[HISS] m-HfO₂, complex formed by a N dopant on an O site and H in an interstitial position, on the O site with 3 Hf neighbours at a mean 2.08 Å, net spin 1 μB at charge +3 and 0 μB at charge +2, in a metastable form at charge +2 (remark: one charge is never the lowest (negative U); it has rearranged away from the named sites; the pair isn't bound at some charges; the host also self-traps holes; such values missed their lab check): 0 K emission peak width (FWHM) for capture of a VBM hole by the +2 charge state = 0.59 eV
[DD-r2SCAN] beta-Si₃N₄, C in an interstitial position, net spin 0 μB at charge +2 and 1 μB at charge +1 (remark: such values missed their lab check): FWHM at 0 K of the luminescence from electron capture by a centre of charge +2 = 0.40 eV